compound; space group; case; method; remark; result; experimental value
SnSeTe; -; 2D sheet, double layer, interlayer rotation 180°, Te at the Se top site; r²SCAN+D3(BJ); doubtful; WF 5.43 eV; -
Pt2NiPdSi4; #6; m/n superlattice, m = 1, n = 1; DFT (PBE); -; average volume per atom 14.5 Å³/atom; -
La2ScAlO6; #123; m/n superlattice, m = 2, n = 2; r2SCAN meta-GGA; -; directional harmonic mean hole mass ⟨1/mh*⟩⁻¹ 0.791 m₀; -
BaSrPt2Al2; Pmm2; 1 + 1 superlattice; DFT (PBEsol); -; "ρ_calc 7.259 g/cm3; average nearest-neighbour interatomic distance 2.783 angstrom; unit-cell edge length a 4.273 angstrom; unit cell dimension b 4.828 angstrom; c-axis lattice parameter 7.418 angstrom; mean Ba–neighbor distance (12 nearest neighbors) 3.463 angstrom"; -
MgI2; -; 2D sheet, bilayer, parallel stacking, I over Mg; r²SCAN+D3(BJ); -; calculated Eg (direct) 4.544 eV; -
zinc-blende AlP; F-43m; -; PBEsol+D3(BJ); -; calculated energy band gap 1.41 eV; band gap 2.45 eV (300 K, indirect)
ordered Mo0.5W0.5O3; #99; m/n superlattice, m = 1, n = 1; PET-MAD-S 1.6 (machine-learned potential); -; average volume per atom 14.1 Å³/atom; -
WS2; -; sheet; DFT (PBEsol); -; IP 5.73 eV; -
Sr2HfTaO6; #123; m/n superlattice, m = 2, n = 2; DFT (PBEsol); -; formation enthalpy -3.22 eV/atom; -
InAlGaN2Sb; #8; m/n superlattice, m = 2, n = 2; MACE-MPA-0 (machine-learned potential); -; average volume per atom 17.5 Å³/atom; -
ordered In0.5Ga0.5Te; -; 2D sheet; SCAN; doubtful; IP 5.58 eV; -
Y2Ag2MgSn; #156; m/n superlattice, m = 1, n = 1; PET-MAD-S 1.6 (machine-learned potential); -; K0 63 GPa; -